First-principles data

| compound | space group | case | method | remark | result |
|---|---|---|---|---|---|
| Sn3Ge4Si5 | P1 | neutral Ge vacancy (site 1 of 4), 24-atom cell, from the pure elements | HSE06 hybrid DFT | doubtful: it includes the strain energy of another functional's geometry | formation energy 1.90 eV |
| SrLa4Se5 | I4/mmm | (110) surface, 12.1 Å film | r2SCAN meta-GGA | - | work function 2.30 eV |
| ZnTe | F-43m | Re substituting for Zn, 1 in 16 | r2SCAN+rVV10 | - | net spin moment of the cell 1 μB; largest spin moment on one atom 0.595 μB |
| orthorhombic Al3PAsSb | C222, orthorhombic | - | DD-r2SCANH | - | calculated widest gap near the Fermi level 1.778 eV; calculated gap between filled and empty levels 1.778 eV |
| In4Bi | C2/m | - | r2SCAN-L | doubtful: it includes the strain energy of another functional's geometry | formation energy 0.04 eV/atom |
| rhombohedral AlSc6N7 | R-3m, rhombohedral | - | SG4 | - | formation energy -1.85 eV/atom |
| L12 AgPt3 | - | Ir-for-Ag substitution (Ir_{Ag}), 1 in 8 | r2SCAN meta-GGA | - | substitution energy 0.31 eV |
| NbV2C2 | R-3m | (11-20) surface, 6.0 Å film | HSE06 hybrid DFT | - | work function 3.53 eV |